{"formula": "(0001) surface of β-Si₃N₄ terminated by OH (6.0 nm⁻²) and NH (6.0 nm⁻²)", "case": "etch step (*N)2(*NH)Si(OH) + HCl(g) → (*N)2SiCl(OH)···*NH2 (HCl adding across the Si-N back bond (to *NH)), 1.50 nm² cell", "xc": "HSE06-D3(BJ)//r2SCAN+rVV10 with a CCSD(T) cluster correction", "remark": "not checked against measurements; the surface is metastable, as it has a lower form", "energy of adsorption before reaction (negative = favourable) [eV]": -0.29}
{"formula": "(101) surface of α-cristobalite SiO₂ with a single-silanol density of 4.9 nm⁻²", "case": "etch step (*O)3SiF + CF2(g) → (*O)2SiF-CF2-*O (CF2 inserting into the Si-O back bond), 1.63 nm² cell", "xc": "rev-vdW-DF2//r2SCAN+rVV10", "remark": "not checked against measurements", "energy of adsorption before reaction (negative = favourable) [eV]": -0.40, "E_rxn (product minus isolated reactants) [eV]": -0.74}
{"formula": "silicon (100) surface in the 2×1 reconstruction with one fluorine atom at each end of every dimer", "case": "etch step (*Si)2SiF2 + H2O(g) → (*Si)SiF2(OH) + *SiH (H2O breaking the Si-Si back bond; once the site has reacted with 1 F2), 1.18 nm² cell", "xc": "HSE06-D3(BJ)//r2SCAN+rVV10", "remark": "not checked against measurements", "energy of adsorption before reaction (negative = favourable) [eV]": -0.45, "E_rxn (product minus isolated reactants) [eV]": -0.88, "E(product) − E(separated reactants) at the best site found [eV]": -0.91}
{"formula": "Si₀.₅Ge₀.₅(100)-(2×1) with one H per dimer atom", "case": "etch step (*Ge)2(*SiH)GeH + H2O(g) → (*Ge)(*SiH)GeH(OH) + *GeH (H2O breaking the Ge-Ge back bond), 1.22 nm² cell", "xc": "HSE06-D3(BJ)//r2SCAN+rVV10", "remark": "not checked against measurements; one random arrangement of the alloy", "adsorption energy of the reactant in the initial state, negative when bound [eV]": -0.23, "energy change from the separated reactants to the product [eV]": 0.83}
{"formula": "Ge(111), with one Cl on each top Ge atom", "case": "etch step (*Ge)3GeCl + H2O(g) → (*Ge)2GeCl(OH) + *GeH (H2O breaking the Ge-Ge back bond), 1.25 nm² cell", "xc": "r2SCAN+rVV10", "remark": "not checked against measurements", "energy of adsorption before reaction (negative = favourable) [eV]": -0.15, "E_rxn (product minus isolated reactants) [eV]": 1.03}
{"formula": "chlorinated α-Al2O3(0001), with 5.1 terminal Cl and 5.1 bridging OH per nm²", "case": "etch step *AlCl + *OH + HCl(g) → *AlCl-Cl + H2O(g) (HCl turning OH into H2O), 1.37 nm² cell", "xc": "ωB97M-V//r2SCAN+rVV10", "remark": "not checked against measurements", "adsorption energy of the reactant in the initial state, negative when bound [eV]": -0.14, "ΔEr from isolated reactants to desorbed products [eV]": 1.12}
{"formula": "amorphous HfO2 with 6.7 F per nm²", "case": "ligand transfer F* + Si(CH3)3(NMe2) → NMe2* + SiF(CH3)3, which hands NMe2 to a top Hf atom (originally bonded to 5 F and 1 O), 1.19 nm² cell", "xc": "r2SCAN+rVV10", "remark": "not checked against measurements; one patch of a glass that a learned potential made; the surface is metastable, as it has a lower form", "adsorption energy of the reactant in the initial state, negative when bound [eV]": -1.20, "ΔE_rxn (separated reactants → adsorbed products, before desorption) [eV]": -0.48, "net reaction energy including product desorption, relative to the separated reactants, for the lowest-energy surface form found [eV]": -0.33}
{"formula": "4H-SiC(0001):H (1 H per top Si)", "case": "etch step (*C)3SiH + H(g) → (*C)2SiH2 + *C• (H• breaking the Si-C back bond, from the Si side), 0.98 nm² cell", "xc": "HSE06-D3(BJ)//r2SCAN+rVV10", "remark": "not checked against measurements; on the hexagonally stacked one of this polytype's two terraces", "energy of adsorption before reaction (negative = favourable) [eV]": -0.01, "E_rxn (product minus isolated reactants) [eV]": 0.53}